Formula; Symmetry; Case; Method; Remark; Result
CdLiP; R-3m; -; LDA; doubtful; average electron effective mass 0.11 m0
Cd3SbBr2Cl; Pm; -; r2SCAN; -; mean atomic volume 37.8 Å³ per atom
Zn2HgCdSe4; P-42m; [110], [001] shear strain component = +4.5%; Stillinger-Weber (force field); -; "strain energy per atom 4.365 meV per atom; shear component of the stress tensor 1.253 GPa"
CdRuSrBaO6; Cm; -; PBEsol+SOC; -; "DOS within ~0.4 eV of E_F 0.403 states/eV per atom; highest spin moment of any atom 1.227 μ_B; maximum magnitude of the site-projected orbital moment 0.091 μ_B"
ordered SrS0.5Se0.5; R-3m; -; r2SCAN; -; calculated bandgap energy 2.72 eV
BeHg3S2Se2; Fmm2; -1% biaxial strain in the (001) plane; r2SCAN; -; lowest optical phonon frequency at Γ (imaginary shown as negative) 20.12 1/cm
B2Al4P5As; P3m1; (0001)-plane biaxial strain: +1.5%; AM05; -; mean atomic volume 18.3 Å³ per atom
SrIn5; F-43m; -; LDA; doubtful; DOS within ~0.2 eV of E_F 0.498 states/eV per atom